Calculated properties

Q: What does HSE06 ΔSCF give for an O atom (bonded to 2 Si at 1.62 Å with an angle of 128°; 2.2 Å from the defect's centre; 5.3 Å into the amorphous SiO2 from the interface) at a Si dangling bond (backed by three O) with added Cl (charge 0; 4.6 Å into the amorphous SiO2 from the interface) in a stack of SiO₂-capped Si₀.₇₅Ge₀.₂₅(110) pseudomorphically strained to silicon (remark: atoms' shifts narrowly missed their lab check; one small model of the interface)?
A: The O 1s core-level shift with respect to the mean binding energy in the interior of a-SiO₂ without the defect is 0.02 eV.